Task: estimate the r2SCAN+rVV10 result for hexagonal In$_5$Ni$_3$Cs [P6/mmm].
Answer: average surface energy γ$_{avg}$ of the Wulff particle 0.64 J/m2, largest {hkl} Wulff area fraction 49 %, flatness of the Wulff polyhedron 2.42, degree of elongation of the equilibrium particle shape 1, particle sphericity from the Wulff construction 0.82 and ΔE$_f$ (5 nm particle) -0.050 eV atom⁻¹

Task: estimate the r2SCAN+rVV10 result for trigonal Mo$_2$Li$_6$Te$_3$Se$_4$ [P312].
Answer: average surface energy γ$_{avg}$ of the Wulff particle 0.31 J/m2, largest {hkl} Wulff area fraction 74 % and degree of elongation of the equilibrium particle shape 1

Q: What does r2SCAN give for monoclinic RuLiO$_3$ [C2/m]?
A: The average surface energy γ$_{avg}$ of the Wulff particle is 0.58 J/m2, the largest {hkl} Wulff area fraction is 60 %, the flatness of the Wulff polyhedron is 3.35, the degree of elongation of the equilibrium particle shape is 1.12 and the particle sphericity from the Wulff construction is 0.71.

Q: What does r2SCAN give for monoclinic SrSbH$_2$TeO$_7$F [P2$_1$/c]?
A: The average surface energy γ$_{avg}$ of the Wulff particle is 0.60 J/m2, the largest {hkl} Wulff area fraction is 33 %, the flatness of the Wulff polyhedron is 1.26, the degree of elongation of the equilibrium particle shape is 1.51, the particle sphericity from the Wulff construction is 0.89 and the ΔE$_f$ (5 nm particle) is -1.656 eV atom⁻¹.

Task: estimate the r2SCAN result for IrO2 [I4/m].
Answer: average surface energy γ$_{avg}$ of the Wulff particle 1.21 J/m2, flatness of the Wulff polyhedron 1, degree of elongation of the equilibrium particle shape 1.39 and ΔE$_f$ (5 nm particle) -0.665 eV atom⁻¹

Task: estimate the r2SCAN+U result for monoclinic Ni$_{10}$Li$_3$CsTe$_2$O$_{18}$ [C2/m].
Answer: average surface energy γ$_{avg}$ of the Wulff particle 0.63 J/m2, largest {hkl} Wulff area fraction 61 % and flatness of the Wulff polyhedron 2.87

Q: What does r2SCAN give for cubic CdBi$_{12}$O$_{20}$ [I23]?
A: The average surface energy γ$_{avg}$ of the Wulff particle is 0.34 J/m2, the flatness of the Wulff polyhedron is 1, the degree of elongation of the equilibrium particle shape is 1, the particle sphericity from the Wulff construction is 0.96 and the ΔE$_f$ (5 nm particle) is -1.154 eV atom⁻¹.

Task: estimate the r2SCAN result for Rb2BaCu4O8 [C2/m].
Answer: average surface energy γ$_{avg}$ of the Wulff particle 0.31 J/m2, largest {hkl} Wulff area fraction 39 %, flatness of the Wulff polyhedron 1.62 and ΔE$_f$ (5 nm particle) -1.185 eV atom⁻¹

Q: What does r2SCAN give for monoclinic Ga$_4$O$_5$ [C2/m]?
A: The average surface energy γ$_{avg}$ of the Wulff particle is 0.32 J/m2, the largest {hkl} Wulff area fraction is 68 %, the flatness of the Wulff polyhedron is 4.17, the degree of elongation of the equilibrium particle shape is 1.29, the particle sphericity from the Wulff construction is 0.61 and the ΔE$_f$ (5 nm particle) is -1.750 eV atom⁻¹.

Q: What does r2SCAN give for KNb13O33 [Pmmm]?
A: The average surface energy γ$_{avg}$ of the Wulff particle is 0.34 J/m2, the largest {hkl} Wulff area fraction is 73 %, the flatness of the Wulff polyhedron is 4.98, the degree of elongation of the equilibrium particle shape is 1.5, the particle sphericity from the Wulff construction is 0.56 and the ΔE$_f$ (5 nm particle) is -2.787 eV atom⁻¹.

Task: estimate the PBEsol result for tetragonal Pd$_2$Zr$_2$Sc [I4/mmm].
Answer: average surface energy γ$_{avg}$ of the Wulff particle 1.60 J/m2, flatness of the Wulff polyhedron 1.06, degree of elongation of the equilibrium particle shape 1, particle sphericity from the Wulff construction 0.93 and ΔE$_f$ (5 nm particle) -0.407 eV atom⁻¹

Task: estimate the r2SCAN+rVV10 result for KSc12Mg12B42 [P-62m].
Answer: average surface energy γ$_{avg}$ of the Wulff particle 0.78 J/m2, largest {hkl} Wulff area fraction 78 %, flatness of the Wulff polyhedron 6.49, degree of elongation of the equilibrium particle shape 1, particle sphericity from the Wulff construction 0.55 and ΔE$_f$ (5 nm particle) -0.416 eV atom⁻¹

Task: estimate the r2SCAN result for tetragonal PdLiH$_2$ [I4$_1$/amd].
Answer: average surface energy γ$_{avg}$ of the Wulff particle 0.66 J/m2, largest {hkl} Wulff area fraction 48 %, flatness of the Wulff polyhedron 1, degree of elongation of the equilibrium particle shape 1.26, particle sphericity from the Wulff construction 0.93 and ΔE$_f$ (5 nm particle) -0.346 eV atom⁻¹

Task: estimate the r2SCAN+rVV10 result for tetragonal Zn$_2$Co$_2$La$_4$LiNaB$_2$ [P4mm].
Answer: average surface energy γ$_{avg}$ of the Wulff particle 0.64 J/m2, largest {hkl} Wulff area fraction 61 %, flatness of the Wulff polyhedron 3.44, degree of elongation of the equilibrium particle shape 1, particle sphericity from the Wulff construction 0.73 and ΔE$_f$ (5 nm particle) -0.106 eV atom⁻¹

Task: estimate the r2SCAN result for tetragonal Bi$_2$W$_6$Ta$_7$Na [P4/mmm].
Answer: average surface energy γ$_{avg}$ of the Wulff particle 0.72 J/m2, largest {hkl} Wulff area fraction 76 %, flatness of the Wulff polyhedron 6.27, degree of elongation of the equilibrium particle shape 1, particle sphericity from the Wulff construction 0.55 and ΔE$_f$ (5 nm particle) 0.131 eV atom⁻¹

Task: estimate the r2SCAN result for tetragonal SiP [P4/m].
Answer: average surface energy γ$_{avg}$ of the Wulff particle 0.61 J/m2, largest {hkl} Wulff area fraction 70 %, flatness of the Wulff polyhedron 1, degree of elongation of the equilibrium particle shape 1.76, particle sphericity from the Wulff construction 0.85 and ΔE$_f$ (5 nm particle) -0.025 eV atom⁻¹

Q: What does r2SCAN give for trigonal InNb$_2$Sc$_3$B$_8$Sb [P3m1]?
A: The average surface energy γ$_{avg}$ of the Wulff particle is 0.65 J/m2, the largest {hkl} Wulff area fraction is 80 %, the flatness of the Wulff polyhedron is 7.41, the degree of elongation of the equilibrium particle shape is 1, the particle sphericity from the Wulff construction is 0.51 and the ΔE$_f$ (5 nm particle) is -0.680 eV atom⁻¹.

Q: What does r2SCAN+rVV10 give for tetragonal Sn [I4/mmm] (remark: with most of the surface rearranged)?
A: The average surface energy γ$_{avg}$ of the Wulff particle is 0.56 J/m2, the flatness of the Wulff polyhedron is 1, the degree of elongation of the equilibrium particle shape is 1.03, the particle sphericity from the Wulff construction is 0.98 and the ΔE$_f$ (5 nm particle) is 0.249 eV atom⁻¹.
Experiment gives Sn (I41/amd) a mean surface energy of 0.673 J/m² (at melting point, in vacuum, zero creep).

Task: estimate the r2SCAN+rVV10 result for rhombohedral Pt$_4$Sr$_5$Sb$_4$Cl$_2$ [R-3m].
Answer: average surface energy γ$_{avg}$ of the Wulff particle 0.36 J/m2, largest {hkl} Wulff area fraction 73 %, flatness of the Wulff polyhedron 4.86, degree of elongation of the equilibrium particle shape 1, particle sphericity from the Wulff construction 0.61 and ΔE$_f$ (5 nm particle) -1.278 eV atom⁻¹

Q: What does r2SCAN+rVV10 give for orthorhombic GaZn$_5$CsS$_7$ [Pmn2$_1$]?
A: The average surface energy γ$_{avg}$ of the Wulff particle is 0.41 J/m2, the largest {hkl} Wulff area fraction is 57 % and the flatness of the Wulff polyhedron is 2.19.

Task: estimate the r2SCAN result for Rb2Y2Ti3O10 [P21/c].
Answer: average surface energy γ$_{avg}$ of the Wulff particle 0.30 J/m2, largest {hkl} Wulff area fraction 79 %, flatness of the Wulff polyhedron 6.6, degree of elongation of the equilibrium particle shape 1.06, particle sphericity from the Wulff construction 0.53 and ΔE$_f$ (5 nm particle) -3.232 eV atom⁻¹

Task: estimate the r2SCAN result for hexagonal Ni$_2$La$_5$Si$_3$ [P6$_3$/m].
Answer: average surface energy γ$_{avg}$ of the Wulff particle 0.89 J/m2, largest {hkl} Wulff area fraction 48 %, flatness of the Wulff polyhedron 1, degree of elongation of the equilibrium particle shape 1.31, particle sphericity from the Wulff construction 0.94 and ΔE$_f$ (5 nm particle) -0.476 eV atom⁻¹

Q: What does r2SCAN+rVV10 give for monoclinic Zr$_6$CuBi$_6$S$_{19}$Cl$_5$ [P2$_1$/m] (remark: with most of the surface rearranged)?
A: The average surface energy γ$_{avg}$ of the Wulff particle is 0.31 J/m2, the largest {hkl} Wulff area fraction is 32 %, the flatness of the Wulff polyhedron is 1.16, the degree of elongation of the equilibrium particle shape is 2.53, the particle sphericity from the Wulff construction is 0.80 and the ΔE$_f$ (5 nm particle) is -1.136 eV atom⁻¹.

Q: What does r2SCAN give for ε-Bi$_2$O$_3$?
A: The average surface energy γ$_{avg}$ of the Wulff particle is 0.28 J/m2, the largest {hkl} Wulff area fraction is 72 % and the flatness of the Wulff polyhedron is 2.27.